Computed values

m-Hf₀.₅Zr₀.₅O₂ (1̄11) slab in vacuum (P21/c, 6 cation layers), Hf and Zr in alternate planes, with 2 H2O taken up on each face, doped with 1 La for Hf and 1 interstitial H per 44 Å² cell, dopants in the second cation layer at the face with the higher vacuum level before doping
functional: PBEsol on r²SCAN+rVV10 geometries
remark: the same calculation in r2SCAN+rVV10 missed its lab check
E_seg(La) relative to mid-slab sites (negative if the segregated site is preferred): -0.084 eV per La

unsupported (001) nanosheet comprising 6 cationic layers of antipolar Pbca-ZrO₂, bare surfaces, (hkl) referred to 10.1 × 5.3 × 5.1 Å, 1 La-for-Zr substitution and 1 H interstitial per 53 Å² cell, dopants in the second cation layer
functional: one-shot HSE06 on r²SCAN+rVV10 orbitals and geometries
remark: the same calculation in r2SCAN+rVV10 missed its lab check; includes a rearrangement of a face with the dopants in the middle
E_seg(La) relative to mid-slab sites (negative if the segregated site is preferred): -1.218 eV per La